## In4SbAs2P (space group P-42m, #111)
AM05 results
remark: doubtful: it includes the strain energy of another functional's geometry
mixing enthalpy with respect to P-43m In4As3P and P-43m In4Sb3P: 13.34 meV atom⁻¹